First-principles data

rhombohedral BaPtF [R-3m] / BLYP (remark: doubtful: it includes the strain energy of another functional's geometry) / formation energy: -2.6 eV/atom
tetragonal NiCu2 [I4/mmm], -2.4% strain applied along the [110] axis / MEAM (force field) (remark: without LO-TO splitting) / ω_max(Γ): 243 cm⁻¹
triclinic AgSbAsF12 [P1] / r2SCAN / electronic DOS in a window of about ±0.4 eV centered on the Fermi energy: 0.201 states/eV per atom
orthorhombic ordered Rb0.5Na0.5HI2 [I222] / HSE06 / electron effective mass: 0.33 m0
tetragonal ordered K0.5Na0.5RbSe [P4mm] / HSE06 / calculated band-gap energy: 2.2 eV
Ge3As4 [Fd-3m] / r2SCAN / V/N: 22 A^3/atom
orthorhombic MgNiAl2 [Cmcm] / PBEsol (remark: without LO-TO splitting) / ω_max(Γ): 341 cm⁻¹
CsK2RbAu2P2 [Pm], -2% biaxial strain in the (001) plane / r2SCAN / energy difference ΔE with respect to the unstrained lattice: 1.683 meV per atom / average in-plane normal stress (+ tensile, − compressive): -0.451 GPa
monoclinic GeBiF5 [C2/c] / PBEsol (remark: doubtful) / cell length a: 9.287 Å
NaYIn2Br6 [R3], +3.6% shear strain between [0001] and [11-20] / r2SCAN+rVV10+SOC / energy difference ΔE with respect to the unstrained lattice: 0.949 meV per atom / shear stress: 0.252 GPa
tetragonal FeNi5 [P4/mmm] / optB88-vdW / V/N: 11 A^3/atom
cubic La3Ge [Pm-3m] / LDA / V/N: 27 A^3/atom